Computed values

* SbAs3Te6(4 0 1) in Cm, no. 8: r²SCAN+D4 specific surface energy 0.19 J/m^2
* CdZn2O3(1 0 0) in Cmc21, no. 36: DFT (r2SCAN) specific surface energy 1.07 J/m^2
* RuRh4(01-15) in R-3m, no. 166: DFT (r2SCAN) specific surface energy 2.33 J/m^2
* ZrTi2N2(01-11) in P-3m1, no. 164: DFT (r2SCAN) specific surface energy 1.66 J/m^2